Simulation summary

When orthorhombic PdK2S2 in #71 (anion: S) is calculated with r2SCAN+rVV10, the reaction energy for hydrolysis to H2S is 0.24 eV per H₂O.
When orthorhombic ordered Bi2Se1.5S1.5 in #26 (anion: S) is calculated with r2SCAN+rVV10, the reaction energy for hydrolysis to H2S is 0.32 eV per H₂O.